Formula; Space group; Case; Functional; Remark; Result
Si; #227; Si_i at the Lomer dislocation, Burgers vector 1/2⟨110⟩, line along ⟨110⟩, glide plane (001), core structure: 5/7 ring, one defect per 15.4 Å of line; r²SCAN; "not checked against measurements; the crystal between the cell's cores is strongly sheared"; "charge transition level ε(0/-1) at the dislocation core, relative to the bulk VBM 0.35 eV; +2/+1 charge-state transition energy in the bulk crystal, away from the dislocation, referenced to the bulk valence band edge 0.42 eV; +1/0 charge-state transition energy in the bulk crystal, away from the dislocation, referenced to the bulk valence band edge 0.47 eV"
GaAs; #216; Ga-site Cu in the core of the 90° Ga-core Shockley partial, Burgers vector 1/6⟨112⟩, line along ⟨110⟩, glide plane (111), core structure: glide set, with the double-period reconstruction, one defect per 16.0 Å of line; r²SCAN; not checked against measurements; "charge transition level ε(+2/0) at the dislocation core, relative to the bulk VBM 0.33 eV; +1/0 charge-state transition energy in the bulk crystal, away from the dislocation, referenced to the bulk valence band edge 0.01 eV; 0/-1 charge-state transition energy in the bulk crystal, away from the dislocation, referenced to the bulk valence band edge 0.12 eV; -1/-2 charge-state transition energy in the bulk crystal, away from the dislocation, referenced to the bulk valence band edge 0.40 eV"
GaN; #186; Mn replacing Ga at a screw-type threading dislocation with a c-type Burgers vector, Burgers vector b = [0001], ξ ∥ [0001], most stable core structure found, defect spacing of 10.4 Å along the dislocation line; HSE06 on r²SCAN geometries; not checked against measurements; 0/-1 charge-state transition energy in the bulk crystal, away from the dislocation, referenced to the bulk valence band edge 1.62 eV
SiC; #186; Ni_i at the 30° C-core Shockley partial in the basal plane, 4H polytype, Burgers vector 1/3⟨1-100⟩, line along ⟨11-20⟩, glide plane (0001), core structure: glide set, with its core atoms paired along the line, one defect per 12.3 Å of line; r²SCAN; not checked against measurements; "charge transition level ε(0/-1) at the dislocation core, relative to the bulk VBM 1.78 eV; +1/0 charge-state transition energy in the bulk crystal, away from the dislocation, referenced to the bulk valence band edge 0.23 eV"